Simulation summary

## Li3Y2NpSe6 (space group C2/m, No. 12)
r²SCAN results
formation energy from the elements: -1.89 eV per atom

## SrPbTe2 (space group R-3m, No. 166)
r2SCAN+rVV10 results
conduction-band density-of-states effective mass: 0.35 m_e
N_C (300 K): 5.2e+18 per cm³
E_CB2 − E_CB1: 0.44 eV
m_h*: 0.49 m_e
hole density-of-states effective mass: 0.45 m_e
effective density of states in the valence band at 300 K: 7.6e+18 per cm³

## Fr4HfSe4 (space group I-42m, No. 121)
r2SCAN+rVV10 results
electric field gradient (EFG) V_zz at francium nuclei: 12.2 ×10²¹ V/m²
Fr-site field-gradient asymmetry parameter: 0.18
electric field gradient (EFG) V_zz at hafnium nuclei: -1.18 ×10²¹ V/m²
Hf-site field-gradient asymmetry parameter: 0.00
unsigned quadrupole coupling constant (QCC) of Hf: 96.4 MHz
highest Hf NQR frequency: 20.6 MHz

## La7OsBr12 (space group R-3, No. 148)
r2SCAN+rVV10 results
magnetization M: 0.05 μB/atom

## Ca2PdCu3Sn4 (space group P-4m2, No. 115)
r²SCAN results
electronic DOS at the Fermi energy: 0.42 per eV per atom

## RuI2Br (space group Ama2, No. 40)
r2SCAN+rVV10 results
mean atoms-in-molecules (AIM) basin volume for Ru: 15.4 Å^3
mean atoms-in-molecules (AIM) basin volume for I: 38.2 Å^3
mean atoms-in-molecules (AIM) basin volume for Br: 32.2 Å^3

## Ni2Ir (space group I4/mmm, No. 139)
r²SCAN results
number of 3d electrons per nickel atom in filled states: 8.7
occupied Ni 3d band center relative to the Fermi level: -2.31 eV
number of 5d electrons per iridium atom in filled states: 8.0
occupied Ir 5d band center relative to the Fermi level: -3.68 eV

## La2Cu3Ga4Sn (space group P-4m2, No. 115)
r²SCAN results
average volume per atom: 19.4 Å^3/atom

## V4AlC2S (space group P-6m2, No. 187)
r²SCAN results
average volume per atom: 11.6 Å^3/atom

## Sc12Co5Al (space group Immm, No. 71)
r²SCAN results
formation energy from the elements: -0.21 eV per atom

## PdAuO2 (space group P63/mmc, No. 194)
r²SCAN results
R at λ = 450 nm: 39 %
R at λ = 550 nm: 35 %
R at λ = 633 nm: 28 %
R at λ = 650 nm: 27 %

## ScCuGa2 (space group Pnma, No. 62)
r²SCAN results
R at λ = 450 nm: 58 %
R at λ = 550 nm: 59 %
R at λ = 633 nm: 58 %
R at λ = 650 nm: 58 %

## Ba2LaWO6 (space group P21/c, No. 14)
HSE06 results
magnitude of the largest W magnetic moment within atomic spheres: 0.41 Bohr magnetons

## La2RhGa2 (space group C2/m, No. 12)
r²SCAN results
average volume per atom: 24.8 Å^3/atom

## K2TcBr2F4 (space group C2/m, No. 12)
r²SCAN results
mean atoms-in-molecules (AIM) basin volume for K: 20.4 Å^3
mean atoms-in-molecules (AIM) basin volume for Tc: 11.7 Å^3
mean atoms-in-molecules (AIM) basin volume for Br: 37.9 Å^3
mean atoms-in-molecules (AIM) basin volume for F: 16.1 Å^3

## MnAlW2O8 (space group P-1)
r2SCAN+U results
average volume per atom: 10.7 Å^3/atom

## Ag3MnF6 (space group P21/c)
r2SCAN+U results
mean atoms-in-molecules (AIM) basin volume for Ag: 18.0 Å^3
mean atoms-in-molecules (AIM) basin volume for Mn: 7.5 Å^3
mean atoms-in-molecules (AIM) basin volume for F: 12.8 Å^3

## La2PN4 (space group Pnma, No. 62)
r²SCAN results
mean atoms-in-molecules (AIM) basin volume for La: 18.5 Å^3
mean atoms-in-molecules (AIM) basin volume for P: 3.4 Å^3
mean atoms-in-molecules (AIM) basin volume for N: 14.6 Å^3

## HgBi2 (space group C2/c, No. 15)
r2SCAN+rVV10 results
maximum ρλ over the transport axes: 11.5 ×10⁻¹⁶ Ω m²

## BaAgP (space group Cmcm, No. 63)
r2SCAN+rVV10 results
NN Ag–P separation: 2.44 angstrom
NN Ba–P separation: 3.27 angstrom

## YGaTeO6 (space group P-31c, No. 163)
r²SCAN results
electric field gradient (EFG) V_zz at yttrium nuclei: -3.58 ×10²¹ V/m²
Y-site field-gradient asymmetry parameter: 0.00
electric field gradient (EFG) V_zz at gallium nuclei: 1.86 ×10²¹ V/m²
Ga-site field-gradient asymmetry parameter: 0.00
unsigned quadrupole coupling constant (QCC) of Ga: 7.69 MHz
highest Ga NQR frequency: 3.84 MHz

## ordered Hg0.5Zn0.5S (space group Pmc21, No. 26)
r²SCAN results
r2SCAN band gap without spin-orbit coupling: 0.98 eV

## Na3TbAc2S6 (space group C2/m, No. 12)
r2SCAN+rVV10 shifted to the HSE06 gap results
zero-frequency electronic refractive index: 2.18
high-frequency relative permittivity: 4.76
RI at 589 nm: 2.28
long-wavelength birefringence: 0.107
refractive-index anisotropy at 589 nm: 0.127
Abbe coefficient: 16

## CeFe2H6 (space group P6/mmm)
r²SCAN results
number of 1s electrons per hydrogen atom in filled states: 1.2
occupied H 1s band center relative to the Fermi level: -6.31 eV